Computed values

Within rev-vdW-DF2, the band of the in-plane vibration of H bonded to three Mo (the highest in wavenumber of 3 such; 2 modes per cell) at the reacting site after the step SiH2* → SiH* + H* (earlier: SiH4 dissociates at its bond to H, then the fragment gives H to the face) on bare Mo(110) surface (simulation cell of 1.1 nm²) (remark: not checked against measurements; the product may have lower forms) is found to have a surface-normal component of the infrared intensity per cell of 0.3 km/mol.
The band of the bend of OH bonded to Si (mixed with the Si-O stretch of OH bonded to Si; motion of the slab's own bonds; the lower in wavenumber of 2 such; one mode per cell) at the reacting site before the step O-MoCl4* + H2O → O-MoCl3(OH)* + HCl (earlier: MoCl5 binds at O-H and loses Cl as HCl) on OH-terminated α-cristobalite SiO₂(101) with 4.9 single Si-OH groups per nm² (simulation cell of 1.6 nm²) was studied in rev-vdW-DF2 (remark: not checked against measurements), where its surface-normal component of the infrared intensity per cell equals 0.4 km/mol.
The band of the symmetric Si-C stretch of CH3 bonded to Si (one mode per cell) at the reacting site after the step SiMe3(NMe2) → SiMe3* + NMe2* on pristine β-Ga₂O₃(010) (simulation cell of 1.4 nm²) was studied in rev-vdW-DF2 (remark: not checked against measurements; the product may have lower forms), where its surface-normal component of the infrared intensity per cell equals 1.1 km/mol.
The band of the Ru-F stretch of F bonded to Ru and W (mixed with the skeletal bend at W bonded to five F and three Ru; one mode per cell) at the reacting site before the step WF5* → WF4* + F* (earlier: WF6 dissociates at its bond to F) on bare Ru(0001) surface (simulation cell of 1.0 nm²) was studied in r2SCAN+rVV10 (remark: not checked against measurements), where its surface-normal component of the infrared intensity per cell equals 14 km/mol.
The band of the bend of OH bonded to Ga (the higher in wavenumber of 2 such; one mode per cell) at the reacting site after the step O-GaMe2* + H2O → O-GaMe(OH)* + CH4 (earlier: GaMe3 binds at O-H and loses Me as CH4) on amorphous InGaZnO4 with 6.9 OH per nm² (1.2 nm² cell) was studied in DFT (PBEsol) (remark: not checked against measurements; one small patch, and a learned potential made the glass; the product may have lower forms), where its surface-normal component of the infrared intensity per cell equals 0.0 km/mol.
Within r2SCAN+rVV10, the band of the symmetric Mo-O stretch of O bonded to Mo (one mode per cell) at the reacting site after the step N-H* + MoO2Cl2 → N-MoO2Cl* + HCl on Si(100)-(2×1):H,NH₂ (one of each per dimer, NH₂ at the same end of every dimer in a row) (simulation cell of 1.2 nm²) (remark: not checked against measurements; the product may have lower forms) is found to have a surface-normal component of the infrared intensity per cell of 0.7 km/mol.
Within DFT (PBEsol), the band of the bend of OH bonded to two Al (the 3rd highest in wavenumber of 3 such; 2 modes per cell) at the reacting site after the step Ru(dmbd)(CO)3 → Ru(dmbd)(CO)2* + CO (dmbd = 2,3-dimethylbutadiene) on hydroxylated alpha-Al₂O₃ (0001) carrying 15.3 × 10¹⁴ bridging OH/cm² (simulation cell of 1.4 nm²) (remark: not checked against measurements; the product may have lower forms; less sure, as it couples to atoms that were held) is found to have a surface-normal component of the infrared intensity per cell of 34 km/mol.
The band of the N-H stretch of hydrogen-bonded NH2 bonded to Hf and Si (one mode per cell) at the reacting site after the step N-H* + HfCl4 → N-HfCl3* + HCl on β-Si₃N₄(101̄0) with surface densities of 4.5 nm⁻² for NH₂ and 4.5 nm⁻² for NH (simulation cell of 1.3 nm²) was studied in DFT (PBEsol) (remark: not checked against measurements; the product may have lower forms; rough, from few k-points), where its integrated IR absorption intensity per cell, summed over both in-plane polarisations equals 2000 km/mol.